formula	space group	case	theory	result
NaLa2TaO6	R3	S substituting for O (site 1 of 2), 1 in 24	DFT-PBEsol	unit-cell parameter a 5.891 Å; c 14.59 Å; ⟨d_NN⟩ at the dopant site 2.387 Å; change in cell volume per atom 3.463 %
orthorhombic SnZn₂Zr₅	Fmmm, orthorhombic	-	DFT-PBEsol	unit-cell parameter a 10.14 Å; b 10.15 Å; c 12.57 Å
HfNbO4	P-421m	-	DFT-r2SCAN	unit-cell parameter a 4.822 Å; c 6.314 Å
Mg2SeTe	R-3m	-	DFT-HSE06	unit-cell parameter a 4.031 Å; c 19.77 Å; mass per unit volume 4.568 g/cc; mean distance to the closest neighbouring atom 2.822 Å; minimum distance between any two atoms 2.790 Å
orthorhombic BiMg₅Y₆	Immm, orthorhombic	-	DFT-r2SCAN	unit-cell parameter a 5.398 Å; b 7.532 Å; c 16.21 Å
rhombohedral MgO₆SiY₂	R3̄, rhombohedral	-	DFT-r2SCAN	unit-cell parameter a 5.306 Å; c 12.62 Å
tetragonal AgIn₂MnTe₄	I4̄2m, tetragonal	cadmium at the indium position (Cd_{In}), substituted fraction x = 1/8	DFT-PBEsol	unit-cell parameter a 6.450 Å; c 12.60 Å; average distance from the dopant site to its 4 nearest neighbors 2.818 Å; change in cell volume per atom -0.476 %
orthorhombic Al₁₀Ge₂O₁₉	Cmc2₁, orthorhombic	fluorine at the oxygen position (F_{O}) (site 15 of 15), substituted fraction x = 1/38	DFT-HSE06	unit-cell parameter a 5.850 Å; b 30.88 Å; c 7.757 Å; average distance from the dopant site to its 3 nearest neighbors 2.021 Å; change in cell volume per atom 1.098 %